With MACE-MPA-0 (machine-learned potential), we obtain for orthorhombic Hg₂MnGe₂ (Fmmm) (remark: not the ground state; without LO-TO splitting) an ω_max(Γ) of 282 cm^-1. With PET-MAD-S 1.6 (machine-learned potential), we obtain for rhombohedral ordered Ge₀.₁₂₅Si₀.₈₇₅ (R3) (+1.12% shear strain between [1-100] and [0001]) an energy difference ΔE with respect to the unstrained lattice of 0.451 meV atom⁻¹ and a shearing stress (τ) of 0.695 GPa. Calculations on RuCoNi2Si8 (R3m) (at 2 GPa) with PBEsol yield an average volume per atom of 13.1 Å³ per atom. With PBEsol, we obtain for ZrSn2S6 (C2/m) (-2.25% biaxial strain in the (001) plane, other dimensions held) an effective mass of electrons of 0.65 m_e. With PET-MAD-S 1.6+D3(BJ) (machine-learned potential), we obtain for monoclinic InSc₂YN₄ (P2/m) a bulk modulus B of 180 GPa. With MACE-MPA-0 (machine-learned potential), we obtain for monoclinic Sn₂NiCuAg₄ (Pm) (-1.2% biaxial strain in the (001) plane) an energy difference ΔE with respect to the unstrained lattice of 1.264 meV atom⁻¹ and a ⟨σ_∥⟩ (tension positive) of -0.926 GPa. Calculations on CaZn2S2Se (Imm2) with PBEsol yield an average volume per atom of 23.2 Å³ per atom. With r²SCAN+rVV10, we obtain for A-type Y2O3 (P-3m1) (remark: doubtful: it includes the strain energy of another functional's geometry) a ΔH_f of -3.94 eV atom⁻¹. Experiment gives Y2O3 (Ia-3) a formation enthalpy of -440 kcal/mol (298 K). With r2SCAN, we obtain for orthorhombic ordered TaSi₀.₅Ge₀.₅ (Immm) a ΔH_f of -0.13 eV atom⁻¹. With PBE+D3, we obtain for InAlO3 (R-3c) (remark: doubtful: it includes the strain energy of another functional's geometry) a ΔH_f of -2.23 eV atom⁻¹. With PBE+D3(BJ), we obtain for monoclinic Al₅PAs₂Sb₂ (Cm) (+1.2% uniaxial strain along [001]) (remark: doubtful) an effective mass of electrons of 0.36 m_e. Calculations on orthorhombic Mo₂WTaSe₈ (Pmm2) (+2.25% biaxial strain in the (010) plane, other dimensions held) with r²SCAN+D3(BJ) yield an electronic DOS in a window of about ±0.4 eV centered on the Fermi energy of 0.223 states/eV per atom, an energy difference ΔE with respect to the unstrained lattice of 14.03 meV atom⁻¹ and a ⟨σ_∥⟩ (tension positive) of 4.725 GPa. Calculations on orthorhombic NiPtCoMn (Pmmm) with PET-OMat-S (machine-learned potential) (remark: without LO-TO splitting) yield an ω_max(Γ) of 243 cm^-1. With PBE, we obtain for monoclinic Pt₃Ti₂Zr₂Si₅ (C2) (on the lattice of Zr2Ti2Ge3Si5) an electronic DOS in a window of about ±0.4 eV centered on the Fermi energy of 0.677 states/eV per atom. Calculations on orthorhombic ordered Sn₀.₅Si₀.₅O₂ (Pmma) with rigid-ion Morse (force field) yield a bulk modulus B of 97 GPa. With SevenNet-0 (machine-learned potential), we obtain for orthorhombic ordered Co₂Ge₀.₅Si₀.₅ (Pmn2₁) a ΔH_f of -0.32 eV atom⁻¹. Calculations on SrAgCrF7 (C2) with PBE+U yield a maximum site-projected spin moment of 2.900 μ_B. Calculations on hcp iron with r2SCAN (remark: without LO-TO splitting) yield an ω_max(Γ) of 339 cm^-1. With vdW-DF-C09, we obtain for orthorhombic ordered W₀.₅Mo₀.₅O₃ (Pmc2₁) (+0.5% biaxial strain in the (001) plane) a hole eff. mass (directional harmonic avg.) of 1.718 m_e. Calculations on nevskite (bismuth monoselenide) (P3̄m1) (-4.5% biaxial strain in the (0001) plane) with PBE+D3(BJ) yield a strain along the (0001) plane normal of 5.813 %. With r2SCAN, we obtain for trigonal ordered In₀.₅Al₀.₅Sb (P3m1) (+1% uniaxial strain along [11-20]) a lattice constant a of 4.486 Å, a cell length c of 7.391 Å, a crystallographic density D_x of 4.934 g/cm3, a ⟨d_NN⟩ of 2.720 Å, a shortest center-to-vertex distance in the In coordination polyhedron of 2.795 Å and a d_max from In to its first coordination shell of 2.841 Å. With PBE+D3(BJ), we obtain for rhombohedral Cd₂AsCl (R3m) a Hill shear modulus of 6.76 GPa, a Young's modulus (Voigt–Reuss–Hill average) of 18.87 GPa, a C11 of 59.65 GPa, a C12 of 45.69 GPa, a C13 of 15.22 GPa and a C33 of 32.73 GPa. Calculations on InGaN2 (Cm) (-1.6% uniaxial strain along [100]) with PBE yield an energy difference ΔE with respect to the unstrained lattice of 2.210 meV atom⁻¹ and a uniaxial stress (tension positive) of -3.105 GPa. Calculations on monoclinic CdGeI₄ (Pm) with TASK yield a calculated band gap of 2.76 eV.